{"compound": "BaPbTe2", "space_group": "I41/amd", "system": "(100) surface", "method": "r2SCAN+rVV10", "VBM depth below vacuum [eV]": 4.61}
{"compound": "HfGeSe₄", "space_group": "P2₁/c", "system": "(011) facet", "method": "r2SCAN+rVV10", "VBM depth below vacuum [eV]": 6.16}
{"compound": "GdAsO₃", "space_group": "Pnma", "system": "(001) facet", "method": "r²SCAN", "VBM depth below vacuum [eV]": 5.71}
{"compound": "LaN", "space_group": "P4/nmm", "system": "(100) surface", "method": "r2SCAN+rVV10", "VBM depth below vacuum [eV]": 3.02}